[r2SCAN+rVV10] HgAu2S2 (C2/m): calculated hydrostatic band-gap deformation potential (∂E_g/∂ ln V) = 10.46 eV, band gap pressure coefficient = -324.0 meV per GPa